Within PET-OMAD-S (machine-learned potential), Ti<sub>2</sub>CuZnSi<sub>4</sub> (P-4m2) is found to have a V/N of 13.6 Å³/atom.